Calculated properties

WIr2 in Cmcm, no. 63 by r²SCAN → theoretical density 21.50 g/cm³, energy relative to competing phases 60 meV per atom, atomization energy per atom 7.71 eV/atom, Fermi-level density of states 0.54 per eV per atom
wurtzite-stannite copper cadmium germanium sulfide(010) slab by DD-RSH-CAM, as a correction to r2SCAN+rVV10 → depth of the valence band maximum below the vacuum level from DD-RSH-CAM 6.22 eV, EA (DD-RSH-CAM) 3.96 eV
Au7Hg in Fm-3m, no. 225 by GGA-PBEsol → theoretical density 18.83 g/cm³, energy relative to competing phases 12 meV per atom, Fermi-level density of states 0.33 per eV per atom
MoAs2O7 in P21/c, no. 14 by r2SCAN+D4 → magnetization M 0.00 Bohr magnetons per atom
PdIn36Te17Se18 in P3m1, no. 156 by r2SCAN+rVV10 → bulk modulus 25 GPa
AgBiF4 in P4/mmm, no. 123 by r2SCAN0 → V/N 15.0 A^3/atom
SmNi2Sb2 in P4/nmm, no. 129 by r²SCAN → V/N 19.5 A^3/atom
HgCd5O6 in C2/m by HSE → computed lowest direct bandgap 0.33 eV, computed band-gap energy (incl. SOC) 0.23 eV